First-principles data

When Li2V8Au3H7 (space group Cmme) is calculated with GGA-PBEsol, the calculated energy band gap is 0.00 eV.

When Ra2CuHg (space group Amm2) is calculated with r²SCAN, the net magnetic moment μ is 0.00 μ_B/atom.